Calculated properties

At the r²SCAN level, Sc4Ni2GaGe4 (space group C2/m) shows a volume-normalised absorption cross-section of a small spherical particle in water over 400–700 nm of 13 μm²/μm³ and a volume-normalised absorption cross-section of a small spherical particle in water over 700–1350 nm of 4.5 μm²/μm³.